Calculated properties

Within transition-state theory on ωB97M-V//r²SCAN+rVV10, the reaction O-Ni(dmamp)* + H2O → O-Ni(OH)* + Hdmamp (co-reactant's ligand exchange; following O-H* + Ni(dmamp)2 → O-Ni(dmamp)* + Hdmamp; the grafted Ni is bonded to one O and one OH of the surface; dmamp = 1-dimethylamino-2-methyl-2-propoxo) on hydroxylated α-cristobalite SiO$_{2}$(101) with 4.9 single silanols per nm² (1.63 nm² supercell) (remark: r2SCAN+rVV10 missed its lab check on barriers; a lower path may exist; a spin crossing wasn't calculated; its electronic state is in doubt; the products lie above the transition state; the reference surface isn't in its lowest form; the reference surface relaxed to a lower form) is found to have a log10 of the rate of crossing the barrier in s⁻¹ (from the gas at 1 Torr, per free site, 100 °C) of -0.1, a log10 of the rate of crossing the barrier in s⁻¹ (from the gas at 1 Torr, per free site, 200 °C) of 0.3, a log10 of the rate of crossing the barrier in s⁻¹ (from the gas at 1 Torr, per free site, 300 °C) of 0.5 and a log10 of the rate of crossing the barrier in s⁻¹ (from the gas at 1 Torr, per free site, 400 °C) of 0.7. The etch step *Ga + *AsH2 + HBr(g) → *Ga-Br + AsH3(g) (HBr turning AsH2 into AsH3; once the site has reacted with 2 HBr) on bare GaAs(110) slab (cell area 1.35 nm²) was studied in transition-state theory on RPBE//r²SCAN+rVV10 (remark: not checked against measurements; the barrier may be largely the molecule's release from another site), where its log10 of the rate of crossing the barrier in s⁻¹ (from the gas at 1 Torr, per free site, 250 °C) equals -0.2 and its log10 of the rate of crossing the barrier in s⁻¹ (from the gas at 1 Torr, per free site, 600 °C) equals 0.9. Within transition-state theory on RPBE//r²SCAN+rVV10, the reaction GaCl(g) + H* → GaHCl* (insertion in a surface bond) at a surface In atom on InN(0001) with adsorbed H (θ(H) = 3/4, in-plane cell area 1.30 nm²) (remark: not checked against measurements) is found to have a log10 of the rate of crossing the barrier in s⁻¹ (from the gas at 1 Torr, per free site, 550 °C) of -0.1, a log10 of the rate of crossing the barrier in s⁻¹ (from the gas at 1 Torr, per free site, 700 °C) of 0.2, a log10 of the rate constant of crossing the barrier in s⁻¹ (from the adsorbed state, 400 °C) of 3.9, a log10 of the rate constant of crossing the barrier in s⁻¹ (from the adsorbed state, 550 °C) of 5.5 and a log10 of the rate constant of crossing the barrier in s⁻¹ (from the adsorbed state, 700 °C) of 6.6. The etch step (*Si)3SiCl + H2O(g) → (*Si)2SiCl(OH) + *SiH (H2O breaking the Si-Si back bond) on Si(111), with one Cl on each top Si atom (1.15 nm² cell) was studied in transition-state theory on HSE06-D3(BJ)//r²SCAN+rVV10 with a CCSD(T) cluster correction (remark: r2SCAN+rVV10 missed its lab check on barriers), where its log10 of the rate of crossing the barrier in s⁻¹ (from the gas at 1 Torr, per free site, 25 °C) equals -37.4, its log10 of the rate of crossing the barrier in s⁻¹ (from the gas at 1 Torr, per free site, 250 °C) equals -20.4 and its log10 of the rate of crossing the barrier in s⁻¹ (from the gas at 1 Torr, per free site, 600 °C) equals -11.2. The ligand transfer F* + AlCl(CH3)2 → CH3* + AlFCl(CH3), which hands CH3 to the added Zr atom (originally bonded to 6 F) on β-ZrF$_{4}$(100) plus one ZrF$_{4}$ formula unit (1.54 nm² supercell) was studied in transition-state theory on r²SCAN+rVV10 (remark: this method missed its lab check on barriers; a higher saddle may lie on the way; a lower path may exist; a surface atom is also pulled from its site; the products lie above the transition state), where its log10 of the rate of crossing the barrier in s⁻¹ (from the gas at 1 Torr, per free site, 350 °C) equals 2.0, its log10 of the rate constant of crossing the barrier in s⁻¹ (from the adsorbed state, 150 °C) equals -1.4, its log10 of the rate constant of crossing the barrier in s⁻¹ (from the adsorbed state, 250 °C) equals 0.9 and its log10 of the rate constant of crossing the barrier in s⁻¹ (from the adsorbed state, 350 °C) equals 2.5. Within transition-state theory on HSE06-D3(BJ)//r²SCAN+rVV10 with a ωB97M-V cluster correction, the etch step (*N)2(*NH)Si(CF3) + HCl(g) → (*N)2(*NH)SiCl + CHF3(g) (HCl replacing CF3) on β-Si$_{3}$N$_{4}$(0001) with a mixed termination of 6.0 NH$_{2}$ nm⁻² and 6.0 NH nm⁻² (cell area 1.50 nm²) (remark: r2SCAN+rVV10 missed its lab check on barriers; a higher saddle may lie on the way) is found to have a log10 of the rate of crossing the barrier in s⁻¹ (from the gas at 1 Torr, per free site, 250 °C) of -18.3 and a log10 of the rate of crossing the barrier in s⁻¹ (from the gas at 1 Torr, per free site, 600 °C) of -9.6. The etch step (*C)3CH + HF(g) → (*C)3CF + H2(g) (HF replacing H) on H-terminated diamond(111) with a single H on every uppermost C atom (cell area 0.88 nm²) was studied in transition-state theory on r²SCAN+rVV10 (remark: this method missed its lab check on barriers), where its log10 of the rate of crossing the barrier in s⁻¹ (from the gas at 1 Torr, per free site, 25 °C) equals -49.4, its log10 of the rate of crossing the barrier in s⁻¹ (from the gas at 1 Torr, per free site, 250 °C) equals -26.5, its log10 of the rate of crossing the barrier in s⁻¹ (from the gas at 1 Torr, per free site, 600 °C) equals -14.0 and its log10 of the rate constant of crossing the barrier in s⁻¹ (from the adsorbed state, 25 °C) equals -43.4. Within transition-state theory on rev-vdW-DF2//r²SCAN+rVV10, the reaction O-SnI3* + H2O → O-SnI2(OH)* + HI (co-reactant's ligand exchange; following O-H* + SnI4 → O-SnI3* + HI; the grafted Sn is bonded to one O and one OH of the surface) on hydroxylated rutile SnO2(110), with 4.7 terminal OH and 4.7 bridging OH per nm² (cell area 1.29 nm²) (remark: r2SCAN+rVV10 missed its lab check on barriers; sensitive to the slab's thickness; the products lie above the transition state; the saddle may be that of another motion) is found to have a log10 of the rate of crossing the barrier in s⁻¹ (from the gas at 1 Torr, per free site, 100 °C) of -3.5, a log10 of the rate of crossing the barrier in s⁻¹ (from the gas at 1 Torr, per free site, 200 °C) of -2.0, a log10 of the rate of crossing the barrier in s⁻¹ (from the gas at 1 Torr, per free site, 300 °C) of -1.1, a log10 of the rate of crossing the barrier in s⁻¹ (from the gas at 1 Torr, per free site, 400 °C) of -0.4, a log10 of the rate constant of crossing the barrier in s⁻¹ (from the adsorbed state, 100 °C) of -0.2 and a log10 of the rate constant of crossing the barrier in s⁻¹ (from the adsorbed state, 200 °C) of 2.8. Within transition-state theory on HSE06-D3(BJ)//r²SCAN+rVV10, the reaction O-H* + GaMe2Cl → O-GaMeCl* + CH4 (first ligand exchange) on β-phase Ga$_{2}$O$_{3}$(010) surface after hydroxylation, with areal densities of 5.8 nm⁻² for terminal OH and 5.8 nm⁻² for bridging OH (1.37 nm² supercell) (remark: r2SCAN+rVV10 missed its lab check on barriers; a lower path may exist) is found to have a log10 of the rate of crossing the barrier in s⁻¹ (from the gas at 1 Torr, per free site, 300 °C) of 1.2, a log10 of the rate of crossing the barrier in s⁻¹ (from the gas at 1 Torr, per free site, 400 °C) of 0.9, a log10 of the rate constant of crossing the barrier in s⁻¹ (from the adsorbed state, 100 °C) of -4.5, a log10 of the rate constant of crossing the barrier in s⁻¹ (from the adsorbed state, 200 °C) of -0.9, a log10 of the rate constant of crossing the barrier in s⁻¹ (from the adsorbed state, 300 °C) of 1.4 and a log10 of the rate constant of crossing the barrier in s⁻¹ (from the adsorbed state, 400 °C) of 3.1. The reaction SbH3(g) → SbH2* + H* (dissociative adsorption; SbH2 goes to the Ga atom and H to the P atom) at two bonded surface atoms (bare Ga and bare P) on bare GaP (110) surface (cell area 1.25 nm²) was studied in transition-state theory on rev-vdW-DF2//r²SCAN+rVV10 (remark: r2SCAN+rVV10 missed its lab check on barriers), where its log10 of the rate of crossing the barrier in s⁻¹ (from the gas at 1 Torr, per free site, 400 °C) equals -0.1, its log10 of the rate of crossing the barrier in s⁻¹ (from the gas at 1 Torr, per free site, 550 °C) equals 0.5, its log10 of the rate of crossing the barrier in s⁻¹ (from the gas at 1 Torr, per free site, 700 °C) equals 0.9, its log10 of the rate constant of crossing the barrier in s⁻¹ (from the adsorbed state, 400 °C) equals 6.1, its log10 of the rate constant of crossing the barrier in s⁻¹ (from the adsorbed state, 550 °C) equals 7.4 and its log10 of the rate constant of crossing the barrier in s⁻¹ (from the adsorbed state, 700 °C) equals 8.3. The etch step Cl2(g) → Cl (on its neighbour Ge) + Cl (on the site's own Ge), with the surface's Ge-Ge (the named bond) parted (the first reaction of Cl2 near the Ge-Ge chain bond of (*Ge)(*GeF)GeF2; once the site has reacted with 1 F2) on Ge(110):F with one F per top Ge (1.36 nm² supercell) was studied in transition-state theory on RPBE//r²SCAN+rVV10 (remark: r2SCAN+rVV10 missed its lab check on barriers; another bond may react more easily; this method's largest rise lies between other states), where its log10 of the rate of crossing the barrier in s⁻¹ (from the gas at 1 Torr, per free site, 25 °C) equals -7.2, its log10 of the rate of crossing the barrier in s⁻¹ (from the gas at 1 Torr, per free site, 250 °C) equals -3.1 and its log10 of the rate of crossing the barrier in s⁻¹ (from the gas at 1 Torr, per free site, 600 °C) equals -0.8. The reaction O-SnBr3* + H2O → O-SnBr2(OH)* + HBr (co-reactant's ligand exchange; following O-H* + SnBr4 → O-SnBr3* + HBr; the grafted Sn is bonded to one O and one OH of the surface) on hydroxylated bixbyite In2O3(111), with 3.4 bridging OH per nm² (1.78 nm² cell) was studied in transition-state theory on r²SCAN+rVV10 (remark: this method missed its lab check on barriers; a higher saddle may lie on the way; a lower path may exist; the barrier may be largely the molecule's release from another site; the products lie above the transition state), where its log10 of the rate of crossing the barrier in s⁻¹ (from the gas at 1 Torr, per free site, 300 °C) equals -0.3, its log10 of the rate of crossing the barrier in s⁻¹ (from the gas at 1 Torr, per free site, 400 °C) equals 0.2, its log10 of the rate constant of crossing the barrier in s⁻¹ (from the adsorbed state, 100 °C) equals -5.3, its log10 of the rate constant of crossing the barrier in s⁻¹ (from the adsorbed state, 200 °C) equals -1.3, its log10 of the rate constant of crossing the barrier in s⁻¹ (from the adsorbed state, 300 °C) equals 1.4 and its log10 of the rate constant of crossing the barrier in s⁻¹ (from the adsorbed state, 400 °C) equals 3.3.